Computed values

## α-silicon nitride
PET-MAD-S 1.6 (machine-learned potential) results
E_f: -1.30 eV atom⁻¹
experiment: formation enthalpy -828.9 kJ/mol (α)

## Sn2GeSi3N8 (Pm)
DFT (PBEsol) results
electron band mass: 0.32 m_0

## ordered Sn0.5Si2.5C (#8), (001) in-plane biaxial strain of -1.5%
GFN1-xTB (tight binding) results
average DOS within approximately ±0.2 eV of the Fermi level: 0.271 states/eV per atom
mean biaxial stress (tension positive): -1.612 GPa

## Ti3YLa2O9 (#164), 4 GPa
PET-OMat-S (machine-learned potential) results
volume: 12.0 Å^3/atom

## Al4N3As (#156)
DFT-LDA results
E_f: -1.19 eV atom⁻¹

## Ba2ZrTiO6 (P4/mmm)
DFT (PBEsol) results
volume: 13.6 Å^3/atom

## ordered CdSe0.5Te0.5 (#156), uniaxial [1-100] strain of -3%
DFT (PBEsol) results
cell length a: 4.352 Å
length of lattice vector c: 7.298 Å
D_calc: 5.855 g/cm3
average nearest-neighbor distance ⟨d_NN⟩: 2.664 Å
shortest Te nearest-neighbour distance: 2.754 Å
distance from Te to its farthest first-shell neighbor: 2.800 Å

## CdFeCo2 (#123)
DFT (PBE) results
D_calc: 8.903 g/cm3
average nearest-neighbor distance ⟨d_NN⟩: 2.522 Å
cell length a: 2.900 Å
length of lattice vector c: 6.345 Å
average Cd-site bond length (8 nearest neighbors): 2.759 Å

## WVTe4, sheet, on the lattice of WMoTe4
r2SCAN meta-GGA results
average DOS within approximately ±0.2 eV of the Fermi level: 0.239 states/eV per atom
DOS spin polarization near E_F: -66.10 %
largest local magnetic moment (spin contribution): 1.220 Bohr magnetons

## L12 YAl3 (Pm-3m)
r2SCAN meta-GGA results
average DOS within approximately ±0.2 eV of the Fermi level: 0.286 states/eV per atom
mean Fermi speed: 8.554 10⁵ m/s

## ZnAg2GeS4 (#82), (001) in-plane biaxial strain of -1.5%
HSE06@PBE results
theoretical VBM–CBM gap: 2.10 eV
experiment: unstrained ZnAg2GeS4 (phase not stated): band gap 2.5 eV (powder)

## 2H-tungsten diselenide, (0001) in-plane biaxial strain of +1.5%
PBE+D3(BJ) results
ε_s: 13.4
experiment: unstrained WSe2 (P63/mmc): static permittivity 9 (along c)